[DD-PBE0 on HSE06 geometries] monoclinic HfO2 [P21/c, #14], ruthenium interstitial, charge +1, spin 1/2, about Ci symmetry, nucleus: O with 4 Hf at 2.13 to 2.28 Å, 3.37 Å from the atom with the most spin, mean of 2 alike: isotropic ¹⁷O hyperfine coupling a = -1.38 MHz, axial ¹⁷O hyperfine coupling b (A∥ = a + 2b) = -0.67 MHz, quadrupole coupling eQVzz/h of ¹⁷O = -0.67 MHz, net spin on the atom (in its Voronoi cell) = 0.004 electrons
[PBEsol on HSE06 geometries] α-quartz SiO2 [P3221], interstitial H, charge 0, spin 1/2, about C2 symmetry, nucleus: O with 2 Si at 1.61 Å, 2.72 Å from the atom with the most spin, mean of 2 alike (remark: this charge is never the stable one): isotropic ¹⁷O hyperfine coupling a = -1.64 MHz, axial ¹⁷O hyperfine coupling b (A∥ = a + 2b) = -1.91 MHz, quadrupole coupling eQVzz/h of ¹⁷O = -5.22 MHz, net spin on the atom (in its Voronoi cell) = 0.010 electrons